Calculations on the reaction Ir(C2H4)2(acac)* → Ir(C2H4)(acac)* + C2H4* on Ir(100) (acac: acetylacetonate) with RPBE//rev-vdW-DF2 (remark: it probably has a faster way to split) yield an activation barrier from the adsorbed reactant of 0.16 eV and an energy of the transition state relative to the gas-phase reactant of -0.51 eV.
With r²SCAN+rVV10, we obtain for the band of the bend of OH bonded to two Hf (the highest in wavenumber of 7 such; one mode per cell) at the reacting site before the step O-H* + O-Hf(OH)3* → (O)2Hf(OH)2* + H2O (earlier: HfCl4 binds at O-H and loses Cl as HCl, then H2O replaces the grafted group's Cl with OH, releasing HCl (three times)) on hydroxylated monoclinic HfO2(-111) with terminal and bridging OH densities of 2.3 and 2.3 nm⁻² respectively (slab model with a cell area of 1.3 nm²) (remark: such values missed their lab check in r2SCAN+rVV10) a harmonic wavenumber of 1096 cm-1 and a harmonic wavenumber with D in place of H of 794 cm-1.
Calculations on the reaction Ti(N(CH3)2)3(Cp)* → Ti(N(CH3)2)2(Cp)* + N(CH3)2* on Si/Ti-terminated C54-TiSi2(131) (axes a < b < c) with rev-vdW-DF2 yield a Ti-N distance in the transition state (breaking bond) of 3.35 Å, a magnitude of the transition state's imaginary frequency (rigid slab) of 55 cm-1, a net Bader charge on the adsorbate in the transition state of -0.44 e and a zero-point correction to the forward barrier of -0.09 eV.
Calculations on Re_4/TiC(100) (clean surface) (lowest-energy isomer identified, without surface reaction) with r²SCAN+rVV10 (remark: this method missed its lab check) yield a binding energy per atom against isolated adatoms (positive if bound) of 1.46 eV, an energy to detach one atom as an isolated adatom of 3.59 eV, an energy per atom relative to the bulk metal of 1.87 eV, a binding energy per atom against free atoms (positive if bound) of 6.09 eV and an energy to split into adsorbed clusters of 2 and 2 atoms of 4.57 eV.
Calculations on interstitial Cl in AuAl (space group P21/m) (β = 92° cell, defect forces one Au out of its lattice position) with r²SCAN + defect scattering theory (remark: not checked against measurements; less reliable, as a host atom has left its site; may depend on the cell's size) yield a residual resistivity in the dilute limit (averaged over directions) of 30.4 μΩ cm per at.%, a residual resistivity in the dilute limit (along a) of 38.5 μΩ cm per at.%, a residual resistivity in the dilute limit (along b) of 32.8 μΩ cm per at.% and a residual resistivity in the dilute limit (along c) of 19.8 μΩ cm per at.%.
With r²SCAN, we obtain for an In atom (with a share of the trapped electrons; neighbours O at 2.05, 2.14, 2.26 and 2.26 Å; nearest metal In at 3.01 Å; 1.89 Å from the defect) at an O vacancy (charge 0; the missing O was bonded to 3 In; nearest metals In at 1.7 Å, In at 1.9 Å, In at 2.0 Å, In at 3.6 Å and Zn at 3.7 Å) in amorphous mixed oxide of indium, gallium and zinc in the atomic proportions 3:1:1 (remark: not checked against measurements; a learned potential made the glass; with the core hole its sign may differ) an initial-state In 1s binding-energy shift (relative to its element's mean in the defect-free film) of 0.53 eV and an initial-state In 1s binding-energy shift (relative to the same atom without the defect) of 0.56 eV.
With r²SCAN on HSE06 geometries, we obtain for the Zr–Hf complex (Zr_Al–Hf_Al) in wurtzite AlN (space group P63mc) (charge -1, spin 1/2, about Cs symmetry, nucleus: N with 3 Al at 1.87 to 1.88 Å, 1 Hf at 2.14 Å and 1 Zr at 2.67 Å, 2.67 Å from the atom with the most spin) (remark: in a test radical the isotropic part was over 25% off the all-electron value) an isotropic ¹⁴N hyperfine coupling a of 4.25 MHz and an axial ¹⁴N hyperfine coupling b (A∥ = a + 2b) of 1.68 MHz.
With LC-ωPBE-D3(BJ)/SMD//B3LYP-D4, we obtain for the reaction in which HO2⁻ in water oxidizes the silicon–silicon bond of the Si model cluster SiH(SiH3)2-SiH3 (without extra explicit H₂O, c(etchant) = 1 mol/L, stepwise oxidation route) (remark: this method missed its lab check; no saddle was found, so a constrained structure stands in for it; in ωB97M-V/SMD it lies below a neighboring minimum, so is no barrier from that side; with so few waters the separated reactants lie too high, so the etchant seems too reactive) a Gibbs energy of the first transition state relative to the separated reactants (Si-O forms, 25 °C) of 29.0 kJ/mol.
With r²SCAN, we obtain for B hopping between interstitial positions in Ti2AlN (space group P63/mmc) (remark: not checked against measurements) a migration barrier for diffusion within the (001) plane (without zero-point energy) of 1.15 eV and a migration barrier for diffusion within the (001) plane (with zero-point energy) of 1.14 eV.
Calculations on an O atom (neighbours In at 1.99 Å (which has 4 O), In at 2.02 Å (5 O), Ga at 2.05 Å (5 O); 2.85 Å from the defect) at an O vacancy (charge +2; the missing O was bonded to 1 In and 2 Ga; nearest metals Ga at 2.4 Å, In at 2.5 Å, Ga at 2.5 Å, In at 3.1 Å and Ga at 3.6 Å) in a-In-Ga-O (cation ratio In:Ga = 1:2) (broadened by 1 eV, energy scale aligned to the experimental peak of ZnO) with r²SCAN with half a core hole (remark: not checked against measurements; a learned potential made the glass; includes a lasting rearrangement of the glass) yield a peak cross-section of the O K-edge absorption (1st of 4 peaks) of 0.73 Mb, a peak cross-section of the O K-edge absorption (2nd of 4 peaks) of 0.67 Mb, a peak cross-section of the O K-edge absorption (3rd of 4 peaks) of 0.70 Mb and a peak cross-section of the O K-edge absorption (4th of 4 peaks) of 0.77 Mb.
Calculations on the metathesis reaction ScH2Cl + BH3 → ScH3 + BH2Cl in the gas phase with ωB97X-D3(BJ) yield a Sc-Cl distance (reacting bond in the first reactant) of 2.29 Å, a Sc-Cl Mayer bond order (reacting bond in the first reactant) of 1.01, a Hirshfeld charge on the Sc in the first reactant of 0.72 e, a B-H distance (reacting bond in the second reactant) of 1.20 Å, a B-H Mayer bond order (reacting bond in the second reactant) of 0.98 and a Hirshfeld charge on the B in the second reactant of 0.18 e.
With rev-vdW-DF2, we obtain for the reaction H2* → 2 H* on Al/Co-terminated CoAl(110) precovered with 14.3 Al per nm² (periodic surface cell of 0.91 square nanometres) (remark: this method missed its lab check on clean surfaces' barriers; an adsorbed state may be short-lived) an activation barrier from the adsorbed reactant of 0.67 eV.
Calculations on argon trapped by the nitrogen vacancy in TaN (space group P-6m2) (Ar with 6 Ta and 8 N neighbors) with r²SCAN (remark: rough, from a coarse k-mesh) yield a relaxation volume of 9.7 Å³.
Calculations on an In atom (neighbours O at 2.11, 2.14, 2.22, 2.25, 2.28 and 2.29 Å; nearest metal Ga at 3.14 Å; 2.23 Å from the defect) at an O vacancy (charge +2; the missing O was bonded to 2 In and 1 Ga; nearest metals In at 2.2 Å, In at 2.2 Å, Ga at 2.9 Å, In at 3.1 Å and Ga at 3.2 Å) in a-In-Ga-O (cation ratio In:Ga = 2:1) with r²SCAN ΔSCF (remark: not checked against measurements; a learned potential made the glass; without the cell's charged background, about 0.2 eV higher per unit of positive charge) yield a core-level In 3d binding-energy shift (relative to its element's mean in the defect-free film) of 0.21 eV.
Calculations on the reaction of MoF5 with N2H4 to form Mo(NH2NH)F4 and HF in the gas phase with transition-state theory with Eckart tunneling on PW6B95-D3(BJ)//ωB97X-D3(BJ) (remark: the same calculation in ωB97M-V missed its lab check on rates; overstated, as the saddle lies below the reactants) yield a log10 of the rate constant in cm³ molecule⁻¹ s⁻¹ (100 °C, high-pressure limit) of -10.0, a log10 of the rate constant in cm³ molecule⁻¹ s⁻¹ (200 °C, high-pressure limit) of -11.0, a log10 of the rate constant in cm³ molecule⁻¹ s⁻¹ (300 °C, high-pressure limit) of -11.7 and a log10 of the rate constant in cm³ molecule⁻¹ s⁻¹ (400 °C, high-pressure limit) of -12.1.
Calculations on the Zr–Li complex (Zr_Ga–Li_Ga) in beta-Ga2O3 (charge 0, spin 1/2, on the Ga site with 4 O at a mean 1.84 Å and the Ga site with 6 O at a mean 2.00 Å, about C1 symmetry, nucleus: Ga with 6 O at 1.92 to 2.07 Å, 2.0 Å from the atom with the most spin) with r²SCAN on HSE06 geometries (remark: the isotropic part lacks core polarization; in a test radical the isotropic part was over 25% off the all-electron value) yield an isotropic ⁶⁹Ga hyperfine coupling a of -59.1 MHz and an axial ⁶⁹Ga hyperfine coupling b (A∥ = a + 2b) of -0.58 MHz.
Calculations on S migration by the vacancy mechanism in rutile GeO2 (space group P42/mnm) (path: the lowest for long-range travel, on O's site, paired with a vacancy of O, charge 0) with r²SCAN (remark: a rival form or path lies close; not checked against measurements) yield a lowest principal value of the saddle's elastic dipole less the ground state's orientation average (positive if it expands the crystal) of 13.9 eV, a middle principal value of the saddle's elastic dipole less the ground state's orientation average (positive if it expands the crystal) of 24.7 eV and a highest principal value of the saddle's elastic dipole less the ground state's orientation average (positive if it expands the crystal) of 30.4 eV.
With transition-state theory on r²SCAN+rVV10, we obtain for an isolated Na atom on H–Si(111) with one H bonded to every outermost Si atom (remark: this method missed its lab check on barriers; may depend on the cell and k-mesh) a rate per path of hopping in the easiest direction (25 °C) of 3.8e+09 s⁻¹, a rate per path of hopping in the easiest direction (100 °C) of 1.4e+10 s⁻¹ and a rate per path of hopping in the easiest direction (250 °C) of 6.5e+10 s⁻¹.
With DFT-LDA, we obtain for the tetragonal polymorph of Hf0.5Zr0.5O2 (P42/nmc) with 9.38% of its cation sites taken by La and 9.38% by P (cell and ions relaxed to zero stress, single Hf13Zr13La3P3O64 SQS cell) (remark: not checked against measurements; the tetragonal cell is distorted, and is tetragonal only on average) a mean optical permittivity of 5.06.
With HSE06 (relaxed in HSE06), we obtain for a pair of hydrogen atoms in a single oxygen vacancy in a-InGaZnO4 at a low density of 4.75 g/cm³ (remark: a learned potential made the glass; not checked against measurements; the RPA puts such levels lower in energy) a standard deviation over sites of the transition level (+2/0) of 0.17 eV and a standard deviation over sites of the transition level (+2/0, after any downhill hop at each charge) of 0.18 eV.
Calculations on Al(C2H5)3 adsorbed on an aluminum-terminated Al3Ti(110) slab precovered with 12.9 fluorine atoms per nm² (periodic surface cell of 1.4 square nanometres) with rev-vdW-DF2 (remark: the surface itself rearranges; the search may have missed a lower arrangement of the layer; may include a further rebuilding of the surface) yield a net Bader charge on the adsorbate of 0.09 e, a work function change on adsorption of 0.02 eV and a highest harmonic wavenumber of the adsorbate of 3033 cm-1.
With HSE, we obtain for As on In's site in zinc-blende InP (space group F-43m) (net spin 1 μB at charge +1 and 0 μB at charge 0) (remark: such energies were too low in their lab check) a vertical emission energy if radiative (electron capture at charge +1) of 0.25 eV, a vertical photoionization energy (electron release from charge 0) of 0.63 eV, a vertical emission energy if radiative (hole capture at charge 0) of 0.72 eV and a vertical photoionization energy (hole release from charge +1) of 1.10 eV.
Calculations on nitrogen trapped by the titanium vacancy in Ti2AlC (space group P63/mmc) (N coordinated by 2 Al and 2 Ti, one Al displaced from its own site onto the Ti sublattice, vacancy formation energy included, N supplied by NH3 with H2 released, removed Ti referenced to elemental Ti) with PBEsol on rescaled r²SCAN geometries (remark: not checked against measurements) yield a solution energy (without zero-point energy) of 4.17 eV and a solution energy (with zero-point energy from r2SCAN) of 3.74 eV.
With HSE, we obtain for C_O with added H near the a-Al2O3/a-In3GaZn2O8 interface (2.3 Å from interface 1 on the amorphous In3GaZn2O8 side) (remark: one site in one model; includes a wider rearrangement of the stack; an unsure charge correction; the passivant doesn't stay bonded at the defect; its depth differs with its charge; not checked against measurements) a passivation reaction energy (negative if exothermic) exchanging atoms with H2 molecules (Fermi level at mid-gap of amorphous In3GaZn2O8) of -1.72 eV.
With r²SCAN on HSE06 geometries, we obtain for Cd on Ge's site in diamond-cubic Ge (space group Fd-3m) (at the measured lattice, charge 0, spin 1, about C3v symmetry, nucleus: Ge with 4 Ge at 2.44 to 2.45 Å, 3.93 Å from the atom with the most spin, mean of 3 alike) (remark: probably depends on the cell's size; sensitive to the k-mesh) a net spin on the atom (in its Voronoi cell) of 0.022 electrons.
Calculations on atomic H adsorbed on Al-terminated RuAl(100) precovered with 2.5 Me-amd per nm² (1.61 nm² cell, Me-amd: N,N'-dimethylacetamidinate) with r²SCAN+rVV10//rev-vdW-DF2 (remark: the same calculation in rev-vdW-DF2 missed its lab check on clean surfaces; the clean surface's cell may differ in width) yield a change in adsorption energy from the clean surface (positive if weaker) of -0.23 eV.
Calculations on the etch step (*N)2SiF2 + HCl(g) → (*N)SiClF2 + *NH (HCl breaking the Si-N back bond; once the site has reacted with 1 HF; the site also has a dative bond to *NH2) on β-Si3N4(0001) with 6.0 OH and 6.0 NH per nm² (1.50 nm² cell) with rev-vdW-DF2//r²SCAN+rVV10 (remark: not checked against measurements; a proton is already shared or passed in the adsorbed state; other bonds change too; the surface is metastable, as it has a lower form) yield an adsorption energy before reaction (negative if bound) of -0.56 eV.
Calculations on CH3N(CH3)CH2CHNCH3 adsorbed on the Al-terminated NiAl(100) surface with r²SCAN+rVV10//rev-vdW-DF2 (remark: the same calculation in rev-vdW-DF2 missed its lab check) yield an adsorption energy (negative if bound) of -3.74 eV and a formation energy (against CH4(g), NH3(g) and H2(g)) of 3.03 eV.
Calculations on the (311) surface of C (space group Fd-3m) (18.2 Å slab, cut between atomic planes 0.80 Å apart, reconstructed in a cell of 4.36 × 5.03 Å at 107°, for the C atom 0.80 Å below the outermost atom) with r²SCAN yield a Bader charge of 0.03 e and a shortest C-C distance of 1.454 Å.
Calculations on substitutional Zr at the Si site 4.2 Å below the Si-terminated (011) surface of MnP-type RhSi (b < a < c setting) with RPBE on rescaled rev-vdW-DF2 geometries (remark: the same calculation in rev-vdW-DF2 missed its lab check on pure metals; a whole plane shifted sideways, so it may depend on the slab's size) yield a substitution energy (Zr taken from solid Zr, Si returned to solid Si) of 1.33 eV.
With r²SCAN on HSE06 geometries, we obtain for Pt on Ga's site in zinc-blende GaAs (space group F-43m) (charge -2, spin 1/2, about Cs symmetry, nucleus: Ga with 4 As at 2.42 to 2.47 Å, 3.89 Å from the atom with the most spin) (remark: the isotropic part lacks core polarization; in a test radical the isotropic part was over 25% off the all-electron value) an isotropic ⁶⁹Ga hyperfine coupling a of 117 MHz and an axial ⁶⁹Ga hyperfine coupling b (A∥ = a + 2b) of 4.65 MHz.
Calculations on adsorbed SiHCl2 on tetragonal WSi2(112) (Si termination, 12.9 O/nm² preadsorbed) (periodic surface cell of 1.24 square nanometres) with optB88-vdW//rev-vdW-DF2 (remark: the same calculation in rev-vdW-DF2 missed its lab check on clean surfaces; the surface itself rearranges; an adsorbed state may be short-lived; may include a further rebuilding of the surface) yield a change in adsorption energy from the clean surface (positive if weaker) of 0.54 eV.